## Nb4Mn5Ge3 (C2/m)
r²SCAN results
magnetic moment per atom: 0.00 μB/atom

## Au1 Ge1 Mn1 (#63)
r²SCAN results
magnetic moment per atom: 0.00 μB/atom

## O5 Pb2 Ti1 (#46)
r²SCAN results
magnetic moment per atom: 0.00 μB/atom

## Co6 Ir1 (#12)
r²SCAN results
magnetic moment per atom: 1.75 μB/atom

## As1 Se1 V2 (#187)
r²SCAN+rVV10 results
magnetic moment per atom: 0.00 μB/atom

## Cu2 Ga1 O4 (#74)
r²SCAN+U+rVV10 results
magnetic moment per atom: 0.00 μB/atom

## Bi1 Sc1 Te3 (#62)
r²SCAN+rVV10 results
magnetic moment per atom: 0.00 μB/atom

## Hf2 O7 W1 (#2)
r²SCAN+rVV10 results
magnetic moment per atom: 0.00 μB/atom

## Na1 Nb1 Te2 (#166)
r²SCAN results
magnetic moment per atom: 0.00 μB/atom

## Ni1 W3 (#2)
r²SCAN results
magnetic moment per atom: 0.00 μB/atom

## O6 Ru1 Sc1 Ti1 (#31)
r²SCAN+U results
magnetic moment per atom: 0.00 μB/atom

## N1 Sc1 Zr1 (#160)
r²SCAN results
magnetic moment per atom: 0.03 μB/atom

## Ba7 H12 (#174)
r²SCAN results
remark: the magnetic order is undecided
magnetic moment per atom: 0.11 μB/atom

## Ba2 O3 Sn1 (#173)
r²SCAN results
magnetic moment per atom: 0.00 μB/atom

## Y2Sc2ZrP3 (P21/c)
r²SCAN results
remark: the magnetic order is undecided
magnetic moment per atom: 0.05 μB/atom

## As4 Ga1 In1 Mn3 (#6)
r²SCAN+rVV10 results
remark: the magnetic order is undecided
magnetic moment per atom: 1.22 μB/atom

## Ca3 Co2 La1 N4 Ni2 (#35)
GGA-PBEsol results
remark: the magnetic order is undecided
magnetic moment per atom: 0.00 μB/atom

## Bi2 S5 (#5)
r²SCAN+rVV10 results
magnetic moment per atom: 0.00 μB/atom

## Ge1 Se3 (#78)
r²SCAN results
magnetic moment per atom: 0.00 μB/atom

## Al1 B1 Co1 Cr1 Se6 (#146)
r²SCAN results
remark: the magnetic order is undecided
magnetic moment per atom: 0.17 μB/atom

## Fe1 Hf1 Si3 (#194)
r²SCAN results
remark: the magnetic order is undecided
magnetic moment per atom: 0.09 μB/atom

## titanium tetrafluoride (#113)
r²SCAN+U+rVV10 results
magnetic moment per atom: 0.00 μB/atom

## O1 Sc1 Sr1 (#129)
r²SCAN results
remark: the magnetic order is undecided
magnetic moment per atom: 0.00 μB/atom

## Co1 Pt2 W1 (#139)
revTPSS results
magnetic moment per atom: 0.00 μB/atom

## Al2 B1 N3 (#36)
r²SCAN results
magnetic moment per atom: 0.00 μB/atom

## Th2AsON (I-4m2)
r²SCAN+rVV10 results
magnetic moment per atom: 0.00 μB/atom

## Ge6 Ni1 (#139)
r²SCAN results
magnetic moment per atom: 0.00 μB/atom

## B1 Co2 Ni4 (#14)
r²SCAN results
remark: the magnetic order is undecided
magnetic moment per atom: 0.65 μB/atom

## Cu2 Ni1 Zr1 (#8)
GGA-PBEsol results
magnetic moment per atom: 0.00 μB/atom

## Ni2IrO5 (Pnna)
r²SCAN+U results
magnetic moment per atom: 0.17 μB/atom

## B1 Co6 (#194)
r²SCAN results
magnetic moment per atom: 1.29 μB/atom

## B3 Pt1 Zr3 (#63)
r²SCAN results
magnetic moment per atom: 0.00 μB/atom